- LaLuCu₂O₄ [P3̄m1, No. 164]: AM05 conduction-band effective mass 0.71 m₀